First-principles data

At the optB88-vdW on rev-vdW-DF2 geometries level, an ordered monolayer of the thiol C11H22S (R-SH → RS* + ½ H2, R = undec-10-enyl) on pristine NiAl(110) (remark: not checked against measurements; a small difference, which magnifies errors) shows a reaction energy per added molecule (on going from 3.46 to 4.33 per nm², negative if favourable) of -2.2 eV.